Compound & Symmetry & Functional & g(EF) [per eV per atom] \\
\hline
MoNiRh & #44 & r2SCAN & 0.71 \\
Sc8Ga2Al & #71 & r2SCAN & 0.59 \\
Fe2Pt3Cu & #123 & r2SCAN & 0.60 \\
NbVAl & Pnma & r2SCAN & 0.82 \\
Y2FeRu5B2 & #127 & r2SCAN & 0.72 \\
Cu3Au3Al2 & #71 & r2SCAN & 0.29 \\
Mg5Ir2 & #194 & r2SCAN & 0.38 \\
NiTa8C4S8 & R-3m & r2SCAN & 0.21 \\
Ca2ZnOsO6 & P21/c & r2SCAN & 0.30 \\
Y3AuZn3 & #44 & r2SCAN & 0.72 \\
HfZrIr2 & #63 & r2SCAN & 0.31 \\
Ni14AlAs & #123 & r2SCAN & 1.19 \\
FePdAs6 & #12 & r2SCAN & 0.014 \\
Hf6MnFe5 & #71 & r2SCAN & 0.22 \\
Nb4SnB2As & #187 & r2SCAN & 0.36 \\
La2Ag3Zn2 & Cmcm & r2SCAN & 0.71 \\
Sc11Cu4Al9 & #65 & r2SCAN & 0.58 \\
Pb2EuAtF5 & P4/nmm & r2SCAN & 0.15 \\
YPt2Zn2 & #139 & r2SCAN & 0.40 \\
Sr2InGa3Al4 & #115 & r2SCAN & 0.23 \\
Cu15AuAl4 & #123 & r2SCAN & 0.32 \\
V & Fddd & r2SCAN & 1.21 \\
ZrInSn2 & #123 & r2SCAN & 0.52 \\
Ba4Bi3 & #220 & r2SCAN+rVV10 & 1.05 \\